Calculated properties

SrAuP(100) (space group Cmc21, No. 36) (t_film = 12.0 Å) was studied in HSE12s, where its ionisation energy equals 4.5 eV.
Neutral Cd_Cu in LaCuCdAs2 (space group P3m1, No. 156) (45-atom supercell, referenced to the pure elements) was studied in r²SCAN (remark: doubtful), where its defect formation enthalpy ΔHf equals 0.1 eV.
Al_Ge (site 2 of 5) in Ge5Si (space group P21, No. 4) (sublattice concentration 1/20) was studied in r²SCAN, where its calculated largest energy gap near the Fermi level equals 0.207 eV and its calculated energy gap between occupied and unoccupied states equals 0.000 eV.
TlHgInBr5Cl (space group P1, No. 1) was studied in HSE06 (remark: doubtful: it includes the strain energy of another functional's geometry), where its formation energy referenced to the P312 phases of TlHgInCl6 and TlHgInBr6 equals -2.962 meV per atom.